Formula; Space group; System; Functional; Remark; Result
Hf3Ti2C2N3; R-3m; -; r²SCAN+SOC; -; density of states within about 0.4 eV of the Fermi level 0.291 states/eV per atom
(11-20) Zn4S3Te surface; R3m; film 5.9 angstroms in thickness; DFT (PBEsol); -; surface energy 0.40 J/m²
WMoGe4; -; film, in (110) orientation,, thickness ~9 Å, V replacing the outermost Mo atoms; hybrid DFT (HSE06); doubtful; work function 4.46 eV
RaAg2SiSe4; I222; -; DFT (r2SCAN); -; calculated smallest direct gap 1.254 eV
ZrTi2VSi8; Amm2; -; DFT (r2SCAN); -; "lattice constant a 7.137 Å; lattice constant b 3.546 Å; lattice constant c 13.76 Å"
Ti3TaMo8; Immm; -; EAM (force field); -; volume 16.1 Å³ per atom
Nb5GaSb2; C2/c; -; BEEF-vdW; -; density of states within about 0.4 eV of the Fermi level 0.605 states/eV per atom
BaSr3Cu2Si4O14; Cm; -; DFT (r2SCAN); -; "shear modulus (Hill average) 44.48 GPa; Young's modulus (Hill average) 115.5 GPa; largest spin moment on one atom 0.704 μB; energy of mixing from Ba2CuSi2O7 and Sr2CuSi2O7 in the P-421m structure -0.434 meV/atom; Poisson's ratio (Hill average) 0.298; longitudinal speed of sound in a polycrystal 6.066 km/s"
InGeTe3; P-31m; -; vdW-DF3-opt1; doubtful: the gap is so narrow that the bands may be inverted; mean electron effective mass 0.34 electron masses
AlN; F-43m; Zn substituting for Al, 1 in 27; DFT-LDA; doubtful: it includes the strain energy of another functional's geometry; substitution energy 4.64 eV
(001) Ti3Ni2Si4 surface; C2/m; film 20.4 angstroms in thickness; DFT (PBEsol); -; surface energy 1.74 J/m²
In3Ga2AlSb6; P-4m2; Tl substituting for In (site 2 of 2), 1 in 6; DFT (r2SCAN); -; "lattice constant a 4.494 Å; lattice constant c 19.12 Å; mean distance from the doped site to its 4 nearest neighbours 2.855 Å; change in volume per atom 0.469 %"
TiSnS4; I-4; Al_{Ti}, 1 out of 5; DFT (r2SCAN); -; substitution energy 1.93 eV
Cu2Co8Ni; C2/m; -; PET-OMat-S (machine-learned potential); -; volume 11.0 Å³ per atom
CaCu2Zn2; I4/mmm; neutral V_{Cu} (6-fold site), relative to the pure elements, supercell of 30 atoms; r²SCAN+D3(BJ); -; formation energy 0.58 eV
SbAs3Te6; P21/m; -; r²SCAN+D3(BJ); -; "lattice constant a 12.10 Å; lattice constant b 4.081 Å; lattice constant c 13.20 Å"